Simulation summary

AlAg2BSe4 (I-4, no. 82) / r2SCAN (remark: doubtful: the cell and its end members may not have kept one structure) / energy of mixing from AgAlSe2 and AgBSe2 in the I-42d structure 8.875 meV/atom